Computed values

r²SCAN+U and HSE06 predicts that NiGe(BO3)2 [R-3] has a band center of the strongest IR absorption of 1252 1/cm, a band strength A of the most intense IR absorption of 5158 km/mol, a total IR intensity of 8375 km/mol and a highest infrared-active longitudinal optical mode frequency of 1425 1/cm.
r²SCAN predicts that In3PO4 [P6_3] has a band center of the strongest IR absorption of 973 1/cm, a band strength A of the most intense IR absorption of 2348 km/mol, a total IR intensity of 7259 km/mol and a highest infrared-active longitudinal optical mode frequency of 1011 1/cm.
r²SCAN+rVV10 and r²SCAN predicts that Y2AgAuSe4 [P-6m2] has a band center of the strongest IR absorption of 164 1/cm, a band strength A of the most intense IR absorption of 1194 km/mol, a total IR intensity of 1585 km/mol and a highest infrared-active longitudinal optical mode frequency of 277 1/cm.
r²SCAN+rVV10 and r²SCAN gives Zn3(AsO4)2·8H2O [C2/m] a band center of the strongest IR absorption of 3174 1/cm, a band strength A of the most intense IR absorption of 8758 km/mol, a total IR intensity of 36821 km/mol and a highest infrared-active longitudinal optical mode frequency of 3516 1/cm.
r²SCAN gives Ba2SrIn2O6 [I4/mmm] a band center of the strongest IR absorption of 245 1/cm, a band strength A of the most intense IR absorption of 1872 km/mol, a total IR intensity of 7107 km/mol and a highest infrared-active longitudinal optical mode frequency of 635 1/cm.
r²SCAN predicts that half-Heusler TaFeSb has a band center of the strongest IR absorption of 276 1/cm, a band strength A of the most intense IR absorption of 3101 km/mol, a total IR intensity of 3256 km/mol and a highest infrared-active longitudinal optical mode frequency of 360 1/cm.
r²SCAN and PBEsol+U predicts that Nd2Mn3Sb4S12 [P-1] has a band center of the strongest IR absorption of 138 1/cm, a band strength A of the most intense IR absorption of 1941 km/mol, a total IR intensity of 13298 km/mol and a highest infrared-active longitudinal optical mode frequency of 340 1/cm.
r²SCAN gives SrAgP [P6_3/mmc] a band center of the strongest IR absorption of 232 1/cm, a band strength A of the most intense IR absorption of 725 km/mol, a total IR intensity of 1166 km/mol and a highest infrared-active longitudinal optical mode frequency of 275 1/cm.